Calculated properties

When NaScGa2I6 (sodium scandium gallium iodide) in R3 is calculated with r2SCAN+rVV10, the shortest Sc–I bond length is 2.87 Å, the shortest Na–I bond length is 3.12 Å and the shortest Ga–I bond length is 3.22 Å.
We ran r2SCAN meta-GGA on intermetallic HfRuAl5 in P4/mmm and found that its shortest Ru–Al bond length is 2.48 Å, its nearest-neighbour spacing d(Al–Al) is 2.70 Å and its shortest Hf–Al bond length is 2.90 Å.
When intermetallic SrRhCuZn in R3m is calculated with r2SCAN meta-GGA, the shortest Rh–Zn bond length is 2.50 Å, the shortest Cu–Zn bond length is 2.51 Å and the shortest Sr–Cu bond length is 2.94 Å.
When Sr2CoTcO6 (strontium cobalt technetium oxide) in P-1 is calculated with r2SCAN+U, the shortest Tc–O bond length is 1.87 Å, the shortest Co–O bond length is 2.02 Å and the shortest Sr–O bond length is 2.55 Å.
When Na4AuPu3S8 (sodium gold plutonium sulfide) in C2/m is calculated with r2SCAN meta-GGA, the shortest Au–S bond length is 2.53 Å, the shortest Na–S bond length is 2.68 Å and the shortest Pu–S bond length is 2.72 Å.
We ran r2SCAN+rVV10 on AgHgSI in P2_12_12_1 and found that its shortest Hg–S bond length is 2.37 Å, its shortest Ag–S bond length is 2.55 Å and its shortest Ag–I bond length is 2.77 Å.
We ran r2SCAN meta-GGA on WMo in Cmme and found that its nearest-neighbour spacing d(Mo–Mo) is 2.73 Å and its shortest W–Mo bond length is 2.74 Å.
We ran r2SCAN meta-GGA on MnNiSb4 (manganese nickel antimonide) in P2/m and found that its shortest Ni–Sb bond length is 2.54 Å and its shortest Mn–Sb bond length is 2.71 Å.
When AlMo4Se8 (aluminum molybdenum selenide) in F-43m is calculated with r2SCAN meta-GGA, the shortest Al–Se bond length is 2.40 Å and the shortest Mo–Se bond length is 2.46 Å.
We ran r2SCAN meta-GGA on Pt3CuBe2 in P4/mmm and found that its shortest Pt–Be bond length is 2.39 Å and its shortest Pt–Cu bond length is 2.66 Å.
We ran r2SCAN meta-GGA on intermetallic Nb2Pd in Fmmm and found that its shortest Nb–Pd bond length is 2.78 Å.
When NpMnCoP2 (neptunium manganese cobalt phosphide) in I-4m2 is calculated with r2SCAN meta-GGA, the shortest Co–P bond length is 2.20 Å, the shortest Mn–P bond length is 2.20 Å and the shortest Np–P bond length is 3.04 Å.
We ran r2SCAN+U on Tl3Mg2CoF9 (thallium magnesium cobalt fluoride) in P-3m1 and found that its shortest Mg–F bond length is 2.03 Å, its shortest Co–F bond length is 2.08 Å and its shortest Tl–F bond length is 2.88 Å.
When VMo4Cr in P4/mmm is calculated with r2SCAN meta-GGA, the shortest Mo–Cr bond length is 2.64 Å and the shortest V–Mo bond length is 2.66 Å.
We ran r2SCAN meta-GGA on Rb2InRhO4 (rubidium indium rhodium oxide) in P-3m1 and found that its shortest Rh–O bond length is 2.11 Å, its shortest In–O bond length is 2.21 Å and its shortest Rb–O bond length is 2.77 Å.
We ran r2SCAN meta-GGA on Pu2ONBr in C2/m and found that its shortest Pu–N bond length is 2.26 Å, its shortest Pu–O bond length is 2.26 Å and its shortest Pu–Br bond length is 3.24 Å.
When La3Zn3Ge2 (lanthanum zinc germanide) in Cmcm is calculated with r2SCAN meta-GGA, the nearest-neighbour spacing d(Zn–Zn) is 2.38 Å, the shortest Zn–Ge bond length is 2.51 Å, the shortest La–Zn bond length is 3.15 Å and the shortest La–Ge bond length is 3.18 Å.
We ran r2SCAN meta-GGA on Mn5Pd6Ge in C2/m and found that its shortest Pd–Ge bond length is 2.66 Å and its shortest Mn–Pd bond length is 2.68 Å.
When K2CuBr5 (potassium copper bromide) in I4mm is calculated with r2SCAN+rVV10, the shortest Cu–Br bond length is 2.38 Å and the shortest K–Br bond length is 3.42 Å.
When NbMnSi (niobium manganese silicide) in P4/nmm is calculated with r2SCAN meta-GGA, the shortest Mn–Si bond length is 2.41 Å and the shortest Nb–Si bond length is 2.63 Å.
We ran r2SCAN+rVV10 on Rb2CoPd2S4 (rubidium cobalt palladium sulfide) in Fmmm and found that its shortest Co–S bond length is 2.22 Å, its shortest Pd–S bond length is 2.35 Å and its shortest Rb–S bond length is 3.47 Å.
When RbAl(SeO3)(SeO4) in R-3m is calculated with r2SCAN meta-GGA, the shortest Se–O bond length is 1.61 Å, the shortest Al–O bond length is 1.85 Å and the shortest Rb–O bond length is 3.12 Å.
We ran r2SCAN+rVV10 on C9H9NO2 in P-1 and found that its shortest H–N bond length is 1.03 Å, its shortest C–H bond length is 1.08 Å, its shortest C–O bond length is 1.24 Å and its nearest-neighbour spacing d(C–C) is 1.39 Å.
We ran r2SCAN meta-GGA on Mg4Zn3 in P6/mmm and found that its nearest-neighbour spacing d(Zn–Zn) is 2.57 Å and its nearest-neighbour spacing d(Mg–Mg) is 2.80 Å.